Calculated properties

- amorphous Ga-Zn oxide (Ga:Zn = 1:1), H atom (of a hydroxyl; nearest O at 0.974 and 2.05 Å; its O has Zn at 1.96 Å (which has 4 O), Ga at 2.11 Å (5 O), Zn at 2.27 Å (5 O)) at interstitial H (charge -1; as a hydroxyl; nearest metals Zn at 2.4 Å, Zn at 2.5 Å, Ga at 2.6 Å, Ga at 2.8 Å and Zn at 3.0 Å): r²SCAN (remark: such values missed their lab check, which had only other elements; a learned potential made the glass; metals trap two of the electrons; includes a lasting rearrangement of the glass) NQCC C_Q for ²H 0.269 MHz, asymmetry parameter of the nuclear quadrupole interaction 0.02
- W₁ on 1.5% biaxially strained (tensile) monolayer WSe2: rev-vdW-DF2 (remark: the same calculation in r2SCAN+rVV10 missed its lab check on barriers; a closer site of lower spin may have been missed; the adatom is metastable, as it's lower once it enters or rearranges the surface) activation energy for adatom hopping along the easiest direction 0.370 eV
- chlorine-passivated α-Al2O3(0001), 5.1 terminal Cl + 5.1 bridging OH per nm², surface O atom (bonded to 3 Al, and to Hf of the adsorbate; 2.4 Å below the adsorbate-free surface's top heavy atom) beside the adsorbed product of the step O-H* + Hf(NEtMe)4 → O-Hf(NEtMe)3* + HNEtMe, surface coverage 0.73 nm⁻²: r2SCAN on r2SCAN+rVV10 geometries (remark: the product may have lower forms) ground-state q_Bader(O) -1.63 e, Bader charge of O with the core hole (hole charge included) -0.94 e
- ditantalum carbide (#164), interstitial niobium (Nb_i) diffusion: r²SCAN net Bader charge of the Nb atom in the transition state 0.01 e, transition-state niobium magnetic moment 0 μB, saddle-point relaxation volume 26.1 Å^3, closest Nb-C contact in the saddle-point configuration 2.08 angstrom, closest Nb-Ta contact in the saddle-point configuration 2.26 angstrom
- α-PbO2-type TiO2 with 1 Ga for Ti and 1 P for Ti in 16 formula units, lowest arrangement found, stress-free, space group P1: HSE06 on r2SCAN+rVV10 geometries (remark: not checked against measurements; the α-PbO2-type cell's phonons weren't tested) computed band gap E_g 4.1 eV
- gaseous SnH3(NH2), name: amidotrihydridotin: binary-encounter-Bethe (BEB) theory on Hartree-Fock orbitals with an ωB97M-V threshold (remark: this method missed its lab check) maximum total electron ionization cross section σ_max 7.74 Å²
- gas-phase ligand exchange InCl3 + Si(CH3)3(N(CH3)2) → In(N(CH3)2)Cl2 + SiCl(CH3)3: r2SCAN-D4//ωB97X-D3(BJ) (remark: not checked against measurements) reaction enthalpy ΔH_r (298 K) 28.2 kJ/mol
- β-trisilicon tetranitride, complex of a germanium-for-silicon substitution and a phosphorus-for-silicon substitution, defect charge 0, electron spin 1/2, point symmetry ~C1: r2SCAN on HSE06 geometries (remark: this charge is never the stable one) total net spin on germanium atoms 0.37 electrons, total net spin on nitrogen atoms 0.46 electrons, total net spin on phosphorus atoms 0.05 electrons, total net spin on silicon atoms 0.11 electrons
- α-cristobalite SiO2(101) surface with 4.9 single silanols/nm², etch step (*O)SiF(CH3)2 + HF(g) → *OH + SiF2(CH3)2(g) (HF breaking the last Si-O back bond), cell area 1.63 nm²: HSE06-D3(BJ)//r2SCAN+rVV10 with a CCSD(T) cluster correction (remark: not checked against measurements) E_ads of the reactant (negative if bound) -0.62 eV, relative energy of the separated products (separated reactants = 0) 0.06 eV, adsorbed product complex energy with respect to the isolated reactants -0.43 eV, desorption energy of the gas-phase product 0.49 eV
- Zr atom adsorbed on Si-terminated C49-ZrSi2(130), lowest-energy termination, no surface reconstruction: GGA-PBEsol (remark: the same calculation in r2SCAN missed its lab check on pure metals' adatoms; its lowest form is Si vacancy plus Si adatom plus Zr adatom; a lower path may exist; may depend on the cell's size; uses lower magnetic states in which it wasn't relaxed; this ideal face wouldn't be stable in equilibrium) activation energy for migration along [001] 0.87 eV, Q_∥ (E_f + E_m) for diffusion parallel to [001], stoichiometric crystal at 300 °C 2.71 eV, transition-state energy relative to the unreconstructed defect for migration along [001] 0.70 eV, activation energy for migration across [001] 2.61 eV, Q_⊥ (E_f + E_m) for diffusion perpendicular to [001], stoichiometric crystal at 300 °C 4.46 eV, diffusion barrier across [001] measured from the lowest-energy metastable state on the pathway 2.23 eV
- gaseous SiMe2(CF3), name: dimethyl(trifluoromethyl)silicon: G0W0@ωB97X-D3(BJ)//ωB97X-D3(BJ) (remark: not checked against measurements) ionisation energy of occupied level 19, counted from the highest, degenerate levels grouped 22.9 eV, ionisation energy of occupied level 20, counted from the highest, degenerate levels grouped 23.5 eV, ionisation energy of occupied level 21, counted from the highest, degenerate levels grouped 37.6 eV, ionisation energy of occupied level 22, counted from the highest, degenerate levels grouped 40.2 eV
- o-hafnium(IV) oxide (#29), complex of a fluorine-for-oxygen substitution and an yttrium-for-hafnium substitution, lowest-energy configuration for each charge state: DD-r2SCAN (remark: not checked against measurements) relaxation volume in charge state -2 with the Fermi level at the valence band maximum 11.1 Å^3, Ω_rel for q = -2 with E_F at the conduction-band minimum 7.4 Å^3, strain derivative of the defect formation energy, dE_f/dε, for biaxial tension in the (001) plane, q = -2, E_F at the VBM -113 meV/%, linear coefficient of E_f(ε) for uniaxial stress in the [100] direction, ε > 0 in tension, charge state -2, ε_F at the VBM 0 meV/%
- bare AlN(10-10) surface, Ta atom (bonded to 5 Cl, and to 2 N of the surface) of intact adsorbed TaCl5, surface coverage 1.08 nm⁻²: HSE06 ΔSCF on r2SCAN+rVV10 geometries (remark: its lab check passed, but had no case like this; partly dissociated, with a bond stretched by over 18%; its calibration, in a metal, may not carry over; at best metastable, as a reacted form is lower; less sure, as electrons probably drifted into a level that the hole pulls down; less sure for a transition metal in a compound) Ta 4f7/2 core-level binding energy (CLBE, from the surface's pre-adsorption vacuum level, aligned to one measured peak) 31.41 eV
- a bilayer of ZrSSe (S-Zr-Se from the bottom) on ZrSe2 in AbC AbC stacking, sites lettered from the bottom, anions in capitals, strained to a common lattice: rev-vdW-DF2 (remark: not checked against measurements) electrostatic potential jump from the vacuum below to the vacuum above -26.7 mV, interlayer C-mode frequency (rigid-layer approximation) 18.1 cm⁻¹, rigid-layer breathing mode frequency 35.7 cm⁻¹
- rhombohedral diantimony tritelluride (#166), iron interstitial, using elemental reference phases for the atomic chemical potentials: HSE (remark: an unsure finite-size correction; a lower state may be missing; a hybrid suits this metal reservoir poorly; not checked against measurements) formation energy (E_F = E_g/2) 0.68 eV, preferred defect charge q with the electron chemical potential at mid-gap 2 e, E_form at the VBM (q = +2) 0.20 eV, E_form at the VBM (q = +1) 0.62 eV
- amorphous InGaO_x (In/Ga = 2/1), O atom (neighbours Ga at 1.92 Å (which has 3 O), In at 2.19 Å (6 O), In at 2.21 Å (5 O), In at 2.42 Å (6 O); 2.7 Å from the defect) at an O vacancy (charge 0; the missing O was bonded to 2 In and 2 Ga; nearest metals Ga at 1.6 Å, Ga at 1.7 Å, In at 2.6 Å, In at 2.8 Å and Ga at 3.4 Å): r²SCAN (remark: such values missed their lab check; a learned potential made the glass; includes a lasting rearrangement of the glass) NQCC C_Q for ¹⁷O -3.23 MHz, asymmetry parameter of the nuclear quadrupole interaction 0.58
- CoSi (P213), free-standing 1.75 nm thick (100) film, 32 atomic layers, both faces Co/Si-terminated and cut 0.87 Å above the next Co/Si layer, with 5.2 O atoms/nm² adsorbed in an ordered layer on the top face, 300 K, current along the more conductive in-plane <100> axis: PBEsol on rescaled r2SCAN geometries (remark: not checked against measurements) ballistic conductance per unit width G/W 4.82 G₀/nm, ballistic conductance per unit area 0.213 ×10¹⁵ S/m², per-area ballistic conductance ratio (G/A)/(G/A)_bulk 2.81, ratio of electrical conductivity to that of the bulk for a common constant relaxation time 2.08, relative contribution of the majority spin channel to the total ballistic conductance 50 %
- antipolar Pbca phase of Hf0.5Zr0.5O2 with 3.12% of anion sites occupied by N and 1.56% of O sites left vacant for charge compensation, Hf16Zr16O61N2 SQS supercell, one configuration, matched to the polar phase's (111) plane at +2% biaxial strain, own lowest-energy orientation: HSE06 on r2SCAN+rVV10 geometries (remark: not checked against measurements) E_HOMO − E_HOMO(polar Pca2_1 film), anion-aligned -0.03 eV, conduction band minimum relative to that of the polar Pca21 film (aligned at the anions) -0.05 eV
- ordered AlSb0.125As0.875 (#216), hydrogen-for-antimony substitution, ordered alloy, chemical potentials referenced to the elemental phases: r2SCAN with HSE06 band edges (remark: not checked against measurements) formation energy (E_F = E_g/2) 2.67 eV, preferred defect charge q with the electron chemical potential at mid-gap 0.00 e
- H_i near Al2O3/As-terminated GaAs(001), 8.8 Å into the GaAs from interface 1, the upper As-terminated (001) face of GaAs against Al2O3, bonded to 1 As + 1 Ga at charge +1, bonded to 1 Ga at charge -1, Fermi level at the VBM of GaAs, against H2 molecules: r²SCAN (remark: one site in one model; not checked against measurements) defect formation energy in charge state +1 0.97 eV, defect formation energy in charge state 0 1.92 eV, defect formation energy in charge state -1 2.11 eV
- gaseous PH(NMe2), name: (dimethylamido)hydridophosphorus: G0W0@ωB97X-D3(BJ)//ωB97X-D3(BJ) (remark: not checked against measurements) ionisation energy of occupied level 1, counted from the highest, degenerate levels grouped 7.0 eV, ionisation energy of occupied level 2, counted from the highest, degenerate levels grouped 9.6 eV, ionisation energy of occupied level 3, counted from the highest, degenerate levels grouped 10.3 eV, ionisation energy of occupied level 4, counted from the highest, degenerate levels grouped 10.6 eV, ionisation energy of occupied level 5, counted from the highest, degenerate levels grouped 10.8 eV, ionisation energy of occupied level 6, counted from the highest, degenerate levels grouped 13.3 eV
- gas-phase dissociative ionization e⁻ + YCp2(SH) → YCp(SH)⁺ + Cp + 2 e⁻: B2GP-PLYP-D3(BJ)//ωB97X-D3(BJ) (remark: not checked against measurements) thermochemical threshold at 0 K 10.27 eV
- amorphous In-Ga-Zn oxide (In:Ga:Zn = 2:1:2), O atom (bonded to 1 In, 1 Ga and 1 Zn; 3.77 Å from the defect) at interstitial H (charge -1; as a hydroxyl; nearest metals Ga at 2.3 Å, Zn at 2.4 Å, In at 2.9 Å, Zn at 3.1 Å and In at 3.3 Å): LAK on r2SCAN geometries (remark: such values missed their lab check; a learned potential made the glass; the structure isn't a minimum in HSE06; metals trap two of the electrons, and in HSE06 such forms are almost never as stable as charge +1; includes a lasting rearrangement of the glass) NQCC C_Q for ¹⁷O 4.84 MHz
- reaction Sc(Me-amd)Cp2* → Sc(cyclo[CCHCHCHCH])(Me-amd)(Cp)* + H* on Al/Sc-terminated Al3Sc(111) precovered with 10.3 Sc per nm², 2.03 nm² cell, Me-amd: N,N'-dimethylacetamidinate: RPBE//rev-vdW-DF2 (remark: the program warned about an electronic state; an adsorbate's ring lies on the surface, and has nearly left its metal; an adsorbed state may be short-lived; it may split as it lands; the barrier may be far too high, as the path may not begin at the reactant's lowest pose; the surface itself rearranges; the barrier may be far too high, as the top wasn't joined to the reactant; no saddle, as the path falls straight to the products) energy barrier of the proposed pathway from the adsorbed reactant 1.21 eV
- O vacancy near the interface of amorphous SiO2 on one-layer MoS2, z = 7.5 Å into a-SiO2 (z = 0 at interface 1), bonding neighbors: 2 Si: HSE06+D3(BJ) (remark: one site in one model; includes a wider rearrangement of the stack; not converged with the cell's size; this method missed its lab check) effective correlation energy U for defect charge q = +1 -2.73 eV
- Si vacancy with added H near the interface of SiO2 on Si0.75Ge0.25(001) strained to Si, 0.9 Å deep in Si0.75Ge0.25, measured from interface 1: HSE (remark: one site in one model; the passivant doesn't stay bonded at the defect; the defect moves or rebonds away from this site; this method missed its lab check) isotropic Si-29 hyperfine coupling constant of the atom with the largest spin density, charge state 0 -268.5 MHz
- breaking of the Ge–O bond of cluster Ge(GeH3)2(OH)–OGeH3 (model of the native oxide on germanium) by HF2⁻ ions in water, 3 additional explicit water molecules, 1 M etchant, associative mechanism: ωB97M-V/C-PCM//B3LYP-D4 (remark: this method missed its lab check; no saddle was found, so a constrained structure stands in for it; in ωB97M-V/SMD it lies below a neighboring minimum, so is no barrier from that side) free energy of the second transition state (Ge–O bond breaking) relative to the isolated reactants at 25 °C 38.2 kJ/mol
- amorphous InZnO_x (In/Zn = 1/2), Zn atom (neighbours O at 1.83, 1.83 and 2.00 Å; nearest metal Zn at 2.98 Å; 2.14 Å from the defect) at an O vacancy (charge +2; the missing O was bonded to 1 In and 3 Zn; nearest metals Zn at 2.1 Å, Zn at 2.3 Å, In at 2.6 Å, Zn at 2.9 Å and Zn at 2.9 Å): r2SCAN ΔSCF (remark: not checked against measurements; a learned potential made the glass; without the cell's charged background, about 0.2 eV higher per unit of positive charge) Zn 2p core-level binding energy shift relative to the Zn average in the defect-free film 0.82 eV
- SiH3N(CH3)2* → SiH2N(CH3)2* + H* on the Si-terminated NbSi2(10-12) surface with 3.9 N(CH3)2/nm² preadsorbed, supercell area of 1.53 nm²: rev-vdW-DF2 (remark: this method missed its lab check on clean surfaces' barriers; an adsorbed state may be short-lived; the layer rearranges into a higher form than its reference, and a lower one may exist; getting through the layer probably has a higher barrier; no saddle, as the path falls straight to the products; the top lies below the separated reactants or products) energy barrier of the proposed pathway from the adsorbed reactant -0.04 eV
- the aqueous reaction H2O2 + GeF3(NH2) → NH3 + GeF3(OOH), undissociated molecules at 1 mol/L in pure water, no explicit solvent: ωB97M-V/C-PCM//B3LYP-D4 (remark: checked against only a few measurements) Gibbs free energy of reaction at 25 °C 27.9 kJ/mol
- amorphous Ga2O3, Ga atom (bonded to 5 O; to 4 O without the defect; 3.43 Å from the defect) at interstitial H (charge -1; as a hydroxyl; nearest metals Ga at 2.5 Å, Ga at 2.6 Å, Ga at 3.1 Å, Ga at 3.1 Å and Ga at 3.2 Å): r²SCAN (remark: not checked against measurements; a learned potential made the glass; metals trap two of the electrons; includes a lasting rearrangement of the glass; without the cell's charged background, about 0.2 eV higher per unit of positive charge; with the core hole its sign may differ) Ga 1s binding energy shift in the initial-state approximation, relative to the Ga mean in the pristine film 0.10 eV, initial-state Ga 1s core-level binding energy shift relative to the same atom in the defect-free structure 0.03 eV
- RuH2(PF3)3 + Si2H6 → RuH2(SiH3)2(PF3)3 (gas phase, oxidative addition): ωB97X-D3(BJ) (remark: an atom bridges the metal and another atom in the product; the path may end in a higher isomer of the product) r(Si···Si) in the product, broken bond 4.67 angstrom, Si–Si Mayer bond order in the product (cleaved bond) 0.00, Ru-Si bond distance in the product (shorter new bond) 2.43 angstrom, product Ru-Si Mayer bond order, shorter of the new bonds 0.83, Ru-Si distance of the longer new bond in the product 2.49 angstrom, product Ru-Si Mayer bond order, longer of the new bonds 0.61